Simulation summary

| formula | symmetry | functional | remark | alloy formation enthalpy from the P4/nmm parent compounds ZrTaSi and TiTaSi [meV/atom] |
|---|---|---|---|---|
| zirconium titanium tantalum silicide (Zr₃TiTa₄Si₄) | I4mm | optB88-vdW | doubtful: it includes the strain energy of another functional's geometry | 11.62 |